Calculated properties

## amorphous InGaZnO4 of low density (5.53 g/cm³), 9 non-hydroxyl O atoms (those within 4 Å of the defect) at interstitial H (charge +1; as a hydroxyl; nearest metals In at 2.6 Å, In at 2.6 Å, Ga at 2.8 Å, Zn at 3.1 Å and In at 3.1 Å)
DFT-r2SCAN results
remark: not checked against measurements; a learned potential made the glass; includes a lasting rearrangement of the glass; without the cell's charged background, about 0.2 eV higher per unit of positive charge
mean initial-state chemical shift in O 1s binding energy with respect to the same sites in the defect-free host: -0.03 eV